DFT results

compound & space group & case & theory & remark & result \\
\hline
AlB2-type MnB2 & P6/mmm, no. 191 & V(Mn)^{×}, 24-atom cell, B-rich & AM05 & doubtful: it includes the strain energy of another functional's geometry & ΔEf 0.84 eV \\
W2MgCdO8 & P2, no. 3 & - & HSE06 & - & calculated bandgap energy 4.56 eV \\
SnHfSe2Te2 & Pm, no. 6 & - & LDA & - & ΔEf -0.62 eV atom⁻¹ \\
Pb2TeS & R-3m, no. 166 & (11-20)-oriented surface, 6.5 Å film & PET-OMAD-S (machine-learned potential) & - & γ_surf 0.56 J/m2 \\
AlGa3P4 & P-4m2, no. 115 & Si(P) (next to 4 Ga), 1 in 16 & r²SCAN & - & substitutional energy 2.04 eV \\
FeKCl4 & P2_1/c, no. 14 & V(Cl)^{×} (site 2 of 4), 24-atom cell, from the pure elements & LDA & doubtful: it includes the strain energy of another functional's geometry & ΔEf 1.82 eV \\
PbGe & F-43m & - & PET-OMAD-S (machine-learned potential) & - & cell volume per atom 31.6 A^3/atom \\
AlAs & - & (110) film, about 8 Å thick, with N for the outermost As & rVV10 & - & calculated bandgap energy 0.00 eV \\